Simulation summary

Q: What does TPSSh give for a neutral vacant Cs site (Va_Cs) in monoclinic CsAsH2 in Cm (cell size N_atoms = 48) (remark: doubtful: the k-mesh, or the interpolation on it, may be too coarse)?
A: The theoretical largest Eg near the Fermi energy is 2.324 eV.

Task: estimate the DFT-LDA result for a Ti-for-Nb substitution (Ti_Nb) (site 1 of 2) in monoclinic Ni5Nb3Sb5 in C2 (on 1 of 6 sublattice sites).
Answer: theoretical largest Eg near the Fermi energy 0.412 eV and theoretical energy gap between occupied and unoccupied states 0.000 eV

Q: What does MS2 give for a neutral vacant Al site (Va_Al) (next to 4 P) in tetragonal Al8NP7 in P-4m2 (cell size N_atoms = 64)?
A: The theoretical largest Eg near the Fermi energy is 0.800 eV and the theoretical energy gap between occupied and unoccupied states is 0.000 eV.

Q: What does CAM-B3LYP give for a Bi-for-S substitution (Bi_S) (site 2 of 3) in rhombohedral Zn4Cd3S3Te4 in R3m (on 1 of 9 sublattice sites) (remark: doubtful: the run may have ended in a false, metastable or unconverged electronic or spin state)?
A: The theoretical largest Eg near the Fermi energy is 1.462 eV, the net magnetic moment of the simulation cell (spin only) is 0.000 μB and the largest on-site spin moment is 0.044 μB.

Q: What does HSE06+D3(BJ) give for orthorhombic AlBN2 in Imm2?
A: The theoretical largest Eg near the Fermi energy is 3.631 eV and the theoretical energy gap between occupied and unoccupied states is 3.631 eV.

Task: estimate the HSE06 hybrid DFT result for a neutral Sn vacancy in La2FeSnO6 in R-3 (40-atom cell) (remark: not the ground state).
Answer: theoretical largest Eg near the Fermi energy 2.885 eV, theoretical energy gap between occupied and unoccupied states 2.885 eV, net magnetic moment of the simulation cell (spin only) 20 μB and largest on-site spin moment 4.218 μB

Task: estimate the HSE06 hybrid DFT result for a Re-for-Si substitution (Re_Si) in alpha-quartz silicon(IV) oxide in P3221 (on 1 of 9 sublattice sites).
Answer: theoretical largest Eg near the Fermi energy 2.696 eV, theoretical energy gap between occupied and unoccupied states 2.696 eV and net magnetic moment of the simulation cell (spin only) 1 μB
As measured, undoped SiO2 (quartz, P3121) has a band gap of 9.0 eV (approximate).

Q: What does HISS give for a Ge-for-Al substitution (Ge_Al) in rhombohedral Al2CaB2O7 in R32 (on 1 of 8 sublattice sites)?
A: The theoretical largest Eg near the Fermi energy is 4.673 eV, the theoretical energy gap between occupied and unoccupied states is 1.913 eV, the net magnetic moment of the simulation cell (spin only) is 1 μB and the largest on-site spin moment is 0.189 μB.

Task: estimate the PBEsol0 result for Mg25Sn2Te27 in R3m (far pair) (remark: doubtful: the step to a band edge, which was taken from another method's bands, may not hold here).
Answer: theoretical largest Eg near the Fermi energy 2.359 eV and theoretical energy gap between occupied and unoccupied states 2.359 eV

Task: estimate the optPBE-vdW result for a Sb-for-P substitution (Sb_P) (site 1 of 6) in monoclinic Ga7P6As in Cm (on 1 of 12 sublattice sites).
Answer: theoretical largest Eg near the Fermi energy 0.937 eV and theoretical energy gap between occupied and unoccupied states 0.937 eV

Q: What does r²SCANh give for neutral antisite Ag on the Se sublattice (Ag_Se) in tetragonal Ag2Ba2SeTeF2 in P4mm (cell size N_atoms = 32) (remark: doubtful)?
A: The theoretical largest Eg near the Fermi energy is 1.557 eV and the net magnetic moment of the simulation cell (spin only) is 1 μB.

Q: What does HSE06 hybrid DFT give for Mo substituting for Ga in chalcopyrite CuGaTe2 in I-42d (1 in 10)?
A: The theoretical largest Eg near the Fermi energy is 1.169 eV, the theoretical energy gap between occupied and unoccupied states is 1.169 eV, the net magnetic moment of the simulation cell (spin only) is 1 μB and the largest on-site spin moment is 0.860 μB.
As measured, undoped CuGaTe2 (chalcopyrite, I-42d) has a band gap of 1.24 eV (direct).